First-principles data

According to MACE-MPA-0 (machine-learned potential), MnCoPd6 (P4/mmm) has an incompressibility of 149 GPa. According to PBEsol, ordered Nb0.8Ta0.2N (I4/mmm, #139) (remark: doubtful: it includes the strain energy of another functional's geometry) has an E_f of -1.37 eV/atom. At the HSE03 level, Sr2MgTeO6 (P4/mmm, #123) shows a computed minimum direct band gap of 0.560 eV. According to PBE, H4MgO2BrCl (Cm, #8) has an average distance from the Mg site to its 2 nearest neighbors of 2.041 Å. According to r2SCAN+D3(BJ)-ATM, K3Ta2NbS9 (P4/mmm) has a computed band gap of 0.00 eV. According to PBEsol, Pd2Ge (Pnma, #62) has a density of electronic states g(E) within roughly 0.4 eV on either side of the Fermi level of 0.229 states/eV per atom. At the WC level, SnZrBa2O6 (Fm-3m, #225) shows a cell volume per atom of 14.5 Å^3/atom. According to PBEsol, W3Ta2CN4 (I4/mmm, #139) has an E_f of -0.47 eV/atom. According to PET-MAD-S 1.6+D3(BJ) (machine-learned potential), In4SbAs3 (P-43m) has a Vickers hardness (empirical model) of 3.393 GPa, a polycrystalline longitudinal elastic wave velocity v_l of 3.838 km/s, a v_t (polycrystal) of 1.991 km/s and a Debye temperature from elastic constants of 214.7 K. At the PBEsol level, VO2(B) (C2/m, #12) (+1.8% shear, axes [010] and [001]) shows a mean NN distance of 1.803 Å, a minimum distance from O to its nearest neighbors of 1.699 Å and a maximum first-shell bond length around oxygen of 2.237 Å. According to GLLB-SC, NaBiS2 (I41/amd) has an orientationally averaged effective hole mass (harmonic average) of 0.165 m0. According to PBEsol, CuGe2N3 (Cmc2_1, #36) ((001)-plane biaxial strain: -2.4%) has a computed band gap of 0.00 eV. At the HSEsol level, a two-dimensional crystal of InI (in-plane ε_xx = ε_yy = +0.8%) shows an ionization potential of 5.16 eV. At the vdW-DF-cx level, Sn2Ag3Ni3 (P4mm, #99) (+1.5% shear, axes [110] and [001]) shows a density of electronic states g(E) within roughly 0.2 eV on either side of the Fermi level of 0.613 states/eV per atom, an elastic strain energy of 0.558 meV/atom and a stress in shear of 0.761 GPa. According to WC, ZrNbB4 (P6/mmm) (on the lattice of TiNbB4) has a density of electronic states g(E) within roughly 0.2 eV on either side of the Fermi level of 0.200 states/eV per atom. At the SevenNet-0 (machine-learned potential) level, MgYLuO4 (I4mm) shows a cell volume per atom of 12.0 Å^3/atom.